DFT results

InAl2P3 in Imm2, at 3 GPa
functional: PET-OMAD-S (machine-learned potential)
Tr(κL)/3 at 300 K: 26.26 W/m-K
isotropic average of the lattice thermal conductivity tensor at 300 K in the absence of isotopic disorder: 26.30 W/m-K

calcite-type gallium borate, +0.8% uniaxial strain along [0001]
functional: PET-MAD-S 1.6 (machine-learned potential)
Tr(κL)/3 at 300 K: 14.91 W/m-K
lattice thermal conductivity perpendicular to the c axis at 300 K: 14.42 W/m-K
lattice thermal conductivity κL along c at 300 K: 15.89 W/m-K
isotropic average of the lattice thermal conductivity tensor at 300 K in the absence of isotopic disorder: 15.19 W/m-K

KPt2Se3 in R-3m
functional: PET-OMat-S (machine-learned potential)
Tr(κL)/3 at 300 K: 2.087 W/m-K
lattice thermal conductivity perpendicular to the c axis at 300 K: 2.875 W/m-K
lattice thermal conductivity κL along c at 300 K: 0.512 W/m-K
isotropic average of the lattice thermal conductivity tensor at 300 K in the absence of isotopic disorder: 2.137 W/m-K

wurtzite boron arsenide
functional: PET-OMAD-S+D3(BJ) (machine-learned potential)
Tr(κL)/3 at 300 K: 638.6 W/m-K
lattice thermal conductivity perpendicular to the c axis at 300 K: 652.6 W/m-K
lattice thermal conductivity κL along c at 300 K: 610.6 W/m-K
isotropic average of the lattice thermal conductivity tensor at 300 K in the absence of isotopic disorder: 693.3 W/m-K
measured: BAs (F-43m): thermal conductivity 1000 W/(m K); BAs (zincblende, F-43m): thermal conductivity 1000 W/(m K) (single crystal, grown by chemical vapor transport), thermal conductivity 1160 W/(m K) (single crystal, 298 K, natural boron, highest of many spots, time-domain thermoreflectance)

Cd3Hg2Te5 in I-4m2
functional: PET-OMAD-S (machine-learned potential)
Tr(κL)/3 at 300 K: 1.241 W/m-K
lattice thermal conductivity perpendicular to the c axis at 300 K: 1.332 W/m-K
isotropic average of the lattice thermal conductivity tensor at 300 K in the absence of isotopic disorder: 1.244 W/m-K

Cd5MgSTe5 in P3m1
functional: DFT (PBEsol)
remark: doubtful
Tr(κL)/3 at 300 K: 2.886 W/m-K
lattice thermal conductivity perpendicular to the c axis at 300 K: 3.177 W/m-K
isotropic average of the lattice thermal conductivity tensor at 300 K in the absence of isotopic disorder: 2.917 W/m-K

wurtzite magnesium telluride in P63mc
functional: DFT (PBEsol)
Tr(κL)/3 at 300 K: 8.193 W/m-K
lattice thermal conductivity perpendicular to the c axis at 300 K: 7.778 W/m-K
lattice thermal conductivity κL along c at 300 K: 9.022 W/m-K
isotropic average of the lattice thermal conductivity tensor at 300 K in the absence of isotopic disorder: 8.416 W/m-K

cubic strontium fluoride, started as Pnma
functional: DFT (r2SCAN)
remark: doubtful: a label or description may not fit the structure that was computed
Tr(κL)/3 at 300 K: 10.11 W/m-K
isotropic average of the lattice thermal conductivity tensor at 300 K in the absence of isotopic disorder: 10.13 W/m-K
measured: thermal conductivity 0.1 W/(cm K), or 10 W/(m K)

Ga2SeTe2 in Imm2, at 4 GPa
functional: PET-MAD-S 1.6 (machine-learned potential)
Tr(κL)/3 at 300 K: 6.469 W/m-K
isotropic average of the lattice thermal conductivity tensor at 300 K in the absence of isotopic disorder: 6.661 W/m-K

iron diboride in Pnma, at 20 GPa
functional: PET-OMAD-S (machine-learned potential)
Tr(κL)/3 at 300 K: 65.52 W/m-K
isotropic average of the lattice thermal conductivity tensor at 300 K in the absence of isotopic disorder: 68.02 W/m-K

greenockite (cadmium sulfide)
functional: DFT (PBEsol)
Tr(κL)/3 at 300 K: 14.41 W/m-K
lattice thermal conductivity perpendicular to the c axis at 300 K: 14.22 W/m-K
lattice thermal conductivity κL along c at 300 K: 14.79 W/m-K
isotropic average of the lattice thermal conductivity tensor at 300 K in the absence of isotopic disorder: 15.19 W/m-K
measured: thermal conductivity 20 W/(m K) (300 K, approximate), thermal conductivity 14 W/(m K) (greenockite, in the basal plane), thermal conductivity 20 W/(m K) (along c, 300 K)

digallium pentatelluride in I4/m
functional: PET-OMAD-S+D3(BJ) (machine-learned potential)
Tr(κL)/3 at 300 K: 2.986 W/m-K
lattice thermal conductivity perpendicular to the c axis at 300 K: 2.882 W/m-K
lattice thermal conductivity κL along c at 300 K: 3.192 W/m-K
isotropic average of the lattice thermal conductivity tensor at 300 K in the absence of isotopic disorder: 3.044 W/m-K

CuIn2AsSe2 in I-4m2
functional: PET-OMAD-S (machine-learned potential)
Tr(κL)/3 at 300 K: 7.217 W/m-K
lattice thermal conductivity perpendicular to the c axis at 300 K: 8.075 W/m-K
lattice thermal conductivity κL along c at 300 K: 5.500 W/m-K
isotropic average of the lattice thermal conductivity tensor at 300 K in the absence of isotopic disorder: 7.255 W/m-K

Hg5S2Se3 in R3m
functional: DFT (PBEsol)
remark: doubtful: two programs disagree under PBEsol
Tr(κL)/3 at 300 K: 0.847 W/m-K
isotropic average of the lattice thermal conductivity tensor at 300 K in the absence of isotopic disorder: 0.850 W/m-K

antiperovskite Mg3NBi, at 5 GPa
functional: PET-OMat-S+D3(BJ) (machine-learned potential)
Tr(κL)/3 at 300 K: 8.026 W/m-K
isotropic average of the lattice thermal conductivity tensor at 300 K in the absence of isotopic disorder: 8.243 W/m-K

MgZn3O4 in P-43m, at 4 GPa
functional: PET-MAD-S 1.6+D3(BJ) (machine-learned potential)
Tr(κL)/3 at 300 K: 36.63 W/m-K
isotropic average of the lattice thermal conductivity tensor at 300 K in the absence of isotopic disorder: 40.69 W/m-K